DFT results

## Y$_3$ZrTi$_2$N$_6$ (#12)
HISS results
calculated band gap: 0.00 eV